We ran N12 on trigonal Ti₆Ga₂O (P3̄m1) (remark: without LO-TO splitting) and found that its highest phonon wavenumber at q = 0 (without LO–TO splitting) is 507 1/cm.
We ran r²SCAN+D3(BJ) on tetragonal SiI₄ (I4̄2m) (remark: without LO-TO splitting) and found that its highest phonon wavenumber at q = 0 (without LO–TO splitting) is 387 1/cm.
We ran DFT-r2SCAN on Ni4N (Pm-3m) (remark: without LO-TO splitting) and found that its highest phonon wavenumber at q = 0 (without LO–TO splitting) is 553 1/cm.
We ran DFT-HSE06 on cubic Fe₂NiSn (F4̄3m) (remark: without LO-TO splitting) and found that its highest phonon wavenumber at q = 0 (without LO–TO splitting) is 230 1/cm.